DFT results

Crystal  Symmetry  Case  Functional  Result
Rh₅Y  P6/mmm, No. 191  element: Y  PBEsol, harmonic  lowest Γ-point optical phonon frequency (PBEsol, negative if imaginary) -51 cm^-1; PBEsol wavenumber of the highest mode at q = 0 with no LO-TO correction 284 cm^-1; lowest phonon frequency at cell-doubling q-points (PBEsol, negative if imaginary) -79 cm^-1; largest imaginary phonon frequency from PBEsol (shown as negative, 0 if none) -79 cm^-1; maximum phonon frequency (PBEsol) 308 cm^-1
RhLaGe  I4₁md, No. 109  -  PBEsol, harmonic  lowest Γ-point optical phonon frequency (PBEsol, negative if imaginary) 28 cm^-1; PBEsol wavenumber of the highest mode at q = 0 with no LO-TO correction 262 cm^-1; lowest phonon frequency at cell-doubling q-points (PBEsol, negative if imaginary) 22 cm^-1; largest imaginary phonon frequency from PBEsol (shown as negative, 0 if none) 0 cm^-1; maximum phonon frequency (PBEsol) 263 cm^-1; centroid of the PBEsol phonon density of states 123 cm^-1
NaCaScF6  P3  -  PBEsol, harmonic  lowest Γ-point optical phonon frequency (PBEsol, negative if imaginary) 61 cm^-1; PBEsol wavenumber of the highest mode at q = 0 with no LO-TO correction 443 cm^-1; lowest phonon frequency at cell-doubling q-points (PBEsol, negative if imaginary) 68 cm^-1; largest imaginary phonon frequency from PBEsol (shown as negative, 0 if none) 0 cm^-1; maximum phonon frequency (PBEsol) 505 cm^-1; centroid of the PBEsol phonon density of states 269 cm^-1
NbO2(ClO2)  Cc  -  PBEsol, harmonic  lowest Γ-point optical phonon frequency (PBEsol, negative if imaginary) 51 cm^-1; PBEsol wavenumber of the highest mode at q = 0 with no LO-TO correction 952 cm^-1; lowest phonon frequency at cell-doubling q-points (PBEsol, negative if imaginary) -9 cm^-1; maximum phonon frequency (PBEsol) 952 cm^-1
RhThP  I4₁md, No. 109  -  PBEsol, harmonic  lowest Γ-point optical phonon frequency (PBEsol, negative if imaginary) 51 cm^-1; PBEsol wavenumber of the highest mode at q = 0 with no LO-TO correction 368 cm^-1; lowest phonon frequency at cell-doubling q-points (PBEsol, negative if imaginary) 12 cm^-1; largest imaginary phonon frequency from PBEsol (shown as negative, 0 if none) 0 cm^-1; maximum phonon frequency (PBEsol) 375 cm^-1; centroid of the PBEsol phonon density of states 164 cm^-1
PbSiTeO6  P312  element: Te  PBEsol, harmonic  lowest Γ-point optical phonon frequency (PBEsol, negative if imaginary) 82 cm^-1; PBEsol wavenumber of the highest mode at q = 0 with no LO-TO correction 715 cm^-1; lowest phonon frequency at cell-doubling q-points (PBEsol, negative if imaginary) 50 cm^-1; largest imaginary phonon frequency from PBEsol (shown as negative, 0 if none) 0 cm^-1; maximum phonon frequency (PBEsol) 775 cm^-1; centroid of the PBEsol phonon density of states 403 cm^-1
SmCo2N2  I4/mmm  -  PBEsol, harmonic  lowest Γ-point optical phonon frequency (PBEsol, negative if imaginary) -118 cm^-1; PBEsol wavenumber of the highest mode at q = 0 with no LO-TO correction 571 cm^-1; lowest phonon frequency at cell-doubling q-points (PBEsol, negative if imaginary) -136 cm^-1; largest imaginary phonon frequency from PBEsol (shown as negative, 0 if none) -136 cm^-1; maximum phonon frequency (PBEsol) 571 cm^-1
BaRa₃  P6₃/mmc, No. 194  -  PBEsol, harmonic  lowest Γ-point optical phonon frequency (PBEsol, negative if imaginary) 24 cm^-1; PBEsol wavenumber of the highest mode at q = 0 with no LO-TO correction 66 cm^-1; lowest phonon frequency at cell-doubling q-points (PBEsol, negative if imaginary) 19 cm^-1; largest imaginary phonon frequency from PBEsol (shown as negative, 0 if none) 0 cm^-1; maximum phonon frequency (PBEsol) 68 cm^-1; centroid of the PBEsol phonon density of states 44 cm^-1